First-principles data

transition-state theory on r²SCAN+rVV10 run on clean Cu(111) surface, reaction SiMe2(nBu)(NMe2) → C8H20NSi* + H* (by C-H scission; SiMe2(nBu)(NMe2) = butyl(dimethylamino)dimethylsilane), 1.48 nm² cell, gas at 10 Pa (remark: this method missed its lab check on sticking probabilities; a lower path may exist) finished: k_B T² d ln k/dT for the reaction from the adsorbed state at 250 °C = 1.03 eV, log10 of the pre-exponential factor for the reaction from the adsorbed state in s⁻¹ at 250 °C = 12.0, log10[k(250 °C)/s⁻¹] for the adsorbed precursor state reacting = 2.1, log10 of the reverse rate constant in s⁻¹ at 250 °C = 4.5, log10 of the probability of reaction per gas-surface collision at 250 °C = -5.1
transition-state theory on HSE06-D3(BJ)//r²SCAN+rVV10 run on a-HfO2 with an OH site density of 6.7 sites/nm², reaction OH* + ethanedithiol → C2H5S2* + H2O (ethanedithiol = 1,2-ethanedithiol), 1.19 nm² cell, gas at 10 Pa (remark: r2SCAN+rVV10 missed its lab check on sticking probabilities; a lower path may exist; one patch of a glass that a learned potential made) finished: k_B T² d ln k/dT for the reaction from the adsorbed state at 250 °C = 0.55 eV, log10[k(250 °C)/s⁻¹] for the adsorbed precursor state reacting = 7.2, log10 of the probability of reaction per gas-surface collision at 250 °C = 0.0
transition-state theory on rev-vdW-DF2//r²SCAN+rVV10 run on amorphous Si3N4 with 4.3 NH2 and 4.3 NH per nm², reaction N-H* + Ru(C6H6)(chd) → N-Ru(C6H6)(chd·H)* (Ru(C6H6)(chd) = (benzene)(1,3-cyclohexadiene)ruthenium), 1.16 nm² cell, gas at 10 Pa (remark: this method missed its lab check on sticking probabilities; a lower path may exist; its edge-sharing tetrahedra may be unusually reactive; one patch of a glass that a learned potential made; other bonds change too; the slab has a lower form) finished: k_B T² d ln k/dT for the reaction from the adsorbed state at 250 °C = 1.63 eV, log10[k(250 °C)/s⁻¹] for the adsorbed precursor state reacting = -2.4, log10 of the reverse rate constant in s⁻¹ at 250 °C = 7.5, log10 of the forward rate per site in s⁻¹ at 250 °C, ignoring the reverse reaction = -9.7
transition-state theory on rev-vdW-DF2//r²SCAN+rVV10 run on TiN(111), with a full layer of O in the places of the next N, and H on one O in three, reaction O-H* + MoF6 → O-MoF5* + HF, 0.93 nm² cell, gas at 10 Pa (remark: this method missed its lab check on sticking probabilities; includes a rearrangement of the surface) finished: k_B T² d ln k/dT for the reaction from the adsorbed state at 250 °C = 0.90 eV, log10[k(250 °C)/s⁻¹] for the adsorbed precursor state reacting = 2.8
transition-state theory on HSE06-D3(BJ)//r²SCAN+rVV10 run on a-SiO2 with an OH site density of 4.1 sites/nm², reaction [C2H3O2]* + MoF6 → F* + [C2H3O2]MoF5 at a full inhibitor layer of acetic acid (bound by AcOH + OH* → C2H3O2* + H2O; 3.4 per nm²), less one molecule per cell,, 1.45 nm² cell, gas at 10 Pa (remark: not checked against measurements; from a constrained structure, not a true saddle; one patch of a glass that a learned potential made; the slab has a lower form; with estimated vibrations) finished: k_B T² d ln k/dT for the reaction from the adsorbed state at 400 °C = 1.00 eV, log10[k(400 °C)/s⁻¹] for the adsorbed precursor state reacting = 5.8, log10 of the reverse rate constant in s⁻¹ at 400 °C = 0.5, log10 of the probability of reaction per gas-surface collision at 400 °C = -9.7
transition-state theory on rev-vdW-DF2//r²SCAN+rVV10 run on a-TiO2 with an OH site density of 4.1 sites/nm², reaction O-H* + Ru(tmm)(CO)3 → O-Ru(CO)3(tmm·H)* (Ru(tmm)(CO)3 = tricarbonyl(trimethylenemethane)ruthenium) at a full inhibitor layer of pyridine (bound by pyridine + H* → C5H6N*; 1.4 per nm²), 1.46 nm² cell, gas at 10 Pa (remark: not checked against measurements; a higher saddle may lie on the way; an unconfirmed saddle; one patch of a glass that a learned potential made; the reference layer relaxed to a lower form; with estimated vibrations) finished: k_B T² d ln k/dT for the reaction from the adsorbed state at 250 °C = 0.99 eV, log10[k(250 °C)/s⁻¹] for the adsorbed precursor state reacting = 3.8, log10 of the reverse rate constant in s⁻¹ at 250 °C = 7.2, log10 of the forward rate per site in s⁻¹ at 250 °C, ignoring the reverse reaction = -4.8
transition-state theory on rev-vdW-DF2//r²SCAN+rVV10 run on clean Ru(0001) surface, reaction RuCp2 → C10H9Ru* + H* (by C-H scission; RuCp2 = bis(cyclopentadienyl)ruthenium) at a full inhibitor layer of 3-hexyne (bound by hexyne → C6H9* + ½ H2; 3.2 per nm²), less one molecule per cell,, 1.57 nm² cell, gas at 10 Pa (remark: not checked against measurements; an unconfirmed saddle; with estimated vibrations) finished: k_B T² d ln k/dT for the reaction from the adsorbed state at 250 °C = 1.13 eV, log10[k(250 °C)/s⁻¹] for the adsorbed precursor state reacting = 1.2, log10 of the reverse rate constant in s⁻¹ at 250 °C = 8.8, log10 of the probability of reaction per gas-surface collision at 250 °C = -11.8
transition-state theory on r²SCAN+rVV10 run on clean W(110) surface, reaction HfCp(NMe2)3 → C11H22HfN3* + H* (by C-H scission; HfCp(NMe2)3 = (cyclopentadienyl)tris(dimethylamido)hafnium) at a full inhibitor layer of aniline (bound by aniline → C6H6N* + ½ H2; 2.0 per nm²), 1.48 nm² cell, gas at 10 Pa (remark: not checked against measurements; its electronic state is in doubt; with estimated vibrations) finished: k_B T² d ln k/dT for the reaction from the adsorbed state at 250 °C = 0.42 eV, log10 of the pre-exponential factor for the reaction from the adsorbed state in s⁻¹ at 250 °C = 8.2, log10[k(250 °C)/s⁻¹] for the adsorbed precursor state reacting = 4.2
transition-state theory on r²SCAN+rVV10 run on bare Mo(110), reaction Hf(NMe2)4 → C8H23HfN4* + H* (by C-H scission; Hf(NMe2)4 = tetrakis(dimethylamido)hafnium) at a full inhibitor layer of butanethiol (bound by BuSH → C4H9S* + ½ H2; 5.9 per nm²), 1.54 nm² cell, gas at 10 Pa (remark: not checked against measurements; from a constrained structure, not a true saddle; the inhibitors move aside, over an unknown barrier; with estimated vibrations) finished: k_B T² d ln k/dT for the reaction from the adsorbed state at 250 °C = 5.84 eV, log10 of the pre-exponential factor for the reaction from the adsorbed state in s⁻¹ at 250 °C = 9.1, log10[k(250 °C)/s⁻¹] for the adsorbed precursor state reacting = -47.2, log10 of the probability of reaction per gas-surface collision at 250 °C = -61.4
transition-state theory on optB88-vdW//r²SCAN+rVV10 run on NH2/NH3-terminated AlN(0001), with NH2 on 3/4 and NH3 on 1/4 of the topmost Al atoms, reaction N-H* + MoCp2H2 → N-MoH2(C5H5)* + CpH (MoCp2H2 = bis(cyclopentadienyl)dihydridomolybdenum), 1.00 nm² cell, gas at 10 Pa (remark: r2SCAN+rVV10 missed its lab check on sticking probabilities; the polar slab has an unscreened field) finished: k_B T² d ln k/dT for the reaction from the adsorbed state at 250 °C = 3.01 eV, log10[k(250 °C)/s⁻¹] for the adsorbed precursor state reacting = -16.5, log10 of the probability of reaction per gas-surface collision at 250 °C = -26.8
transition-state theory on optB88-vdW//r²SCAN+rVV10 run on a-Al2O3 with an OH site density of 7.2 sites/nm², reaction O-H* + SiMe3(OMe) → O-SiMe3* + MeOH (SiMe3(OMe) = methoxytrimethylsilane), 1.11 nm² cell, gas at 10 Pa (remark: r2SCAN+rVV10 missed its lab check on sticking probabilities; crowded by its periodic images; one patch of a glass that a learned potential made; the slab has a lower form) finished: k_B T² d ln k/dT for the reaction from the adsorbed state at 250 °C = 1.31 eV, log10[k(250 °C)/s⁻¹] for the adsorbed precursor state reacting = 0.0, log10 of the reverse rate constant in s⁻¹ at 250 °C = 6.5, log10 of the probability of reaction per gas-surface collision at 250 °C = -8.0
transition-state theory on HSE06-D3(BJ)//r²SCAN+rVV10 run on amorphous InGaZnO4 with 6.9 OH per nm², reaction O-H* + Ru(EtCp)2 → O-Ru(EtCp)* + EtCpH (Ru(EtCp)2 = bis(ethylcyclopentadienyl)ruthenium) at a full inhibitor layer of (dimethylamino)trimethylsilane (bound by SiMe3(NMe2) + H* → SiC3H9* + C2H7N; 3.4 per nm²), less one molecule per cell,, 1.16 nm² cell, gas at 10 Pa (remark: not checked against measurements; one patch of a glass that a learned potential made; the slab has a lower form; with estimated vibrations) finished: k_B T² d ln k/dT for the reaction from the adsorbed state at 250 °C = 4.36 eV, log10[k(250 °C)/s⁻¹] for the adsorbed precursor state reacting = -29.4, log10 of the reverse rate constant in s⁻¹ at 250 °C = 6.4, log10 of the probability of reaction per gas-surface collision at 250 °C = -41.0
transition-state theory on rev-vdW-DF2//r²SCAN+rVV10 run on clean Pt(111) surface, reaction Ru(tmm)(CO)3 → C7H5O3Ru* + H* (by C-H scission; Ru(tmm)(CO)3 = tricarbonyl(trimethylenemethane)ruthenium), 1.07 nm² cell, gas at 10 Pa (remark: this method missed its lab check on sticking probabilities; its electronic state is in doubt; the adsorbed molecule has a nearly broken bond; with estimated vibrations) finished: k_B T² d ln k/dT for the reaction from the adsorbed state at 250 °C = 0.91 eV, log10[k(250 °C)/s⁻¹] for the adsorbed precursor state reacting = 4.7
transition-state theory on HSE06-D3(BJ)//r²SCAN+rVV10 run on amorphous MoO3 with 4.1 OH/nm² (model of the native oxide on Mo), reaction O-H* + Hf(NMe2)4 → O-Hf(NMe2)3* + HNMe2 (Hf(NMe2)4 = tetrakis(dimethylamido)hafnium) at a full inhibitor layer of aniline (bound by aniline + OH* → C6H6N* + H2O; 2.7 per nm²), 1.46 nm² cell, gas at 10 Pa (remark: not checked against measurements; a structure isn't fully relaxed; from a constrained structure, not a true saddle; its electronic state is in doubt; one patch of a glass that a learned potential made; with estimated vibrations) finished: k_B T² d ln k/dT for the reaction from the adsorbed state at 250 °C = 1.54 eV, log10[k(250 °C)/s⁻¹] for the adsorbed precursor state reacting = -1.7, log10 of the reverse rate constant in s⁻¹ at 250 °C = -10.4, log10 of the probability of reaction per gas-surface collision at 250 °C = -4.5
transition-state theory on optB88-vdW//r²SCAN+rVV10 run on bare TiSi2(001) in the C54 phase, reaction hexyne → C6H9* + H* (by C-H scission; hexyne = 3-hexyne), 1.57 nm² cell, gas at 10 Pa (remark: r2SCAN+rVV10 missed its lab check on sticking probabilities; the adsorbed molecule has a nearly broken bond; the slab has a lower form) finished: k_B T² d ln k/dT for the reaction from the adsorbed state at 250 °C = 0.52 eV, log10[k(250 °C)/s⁻¹] for the adsorbed precursor state reacting = 8.1
transition-state theory on rev-vdW-DF2//r²SCAN+rVV10 run on monoclinic ZrO2(-111), hydroxylated (4.5 bridging OH per nm²), reaction C6H11O* + H2 → C6H12O + H* at a full inhibitor layer of 3-hexyne (bound by hexyne + H* → C6H11*; 3.0 per nm²), 1.33 nm² cell, gas at 10 Pa (remark: r2SCAN+rVV10 missed its lab check on layers' densities and losses; a higher saddle may lie on the way) finished: k_B T² d ln k/dT for the reaction from the adsorbed state at 250 °C = 1.21 eV, log10[k(250 °C)/s⁻¹] for the adsorbed precursor state reacting = -0.2, log10 of the reverse rate constant in s⁻¹ at 250 °C = 12.5, log10 of the probability of reaction per gas-surface collision at 250 °C = -15.8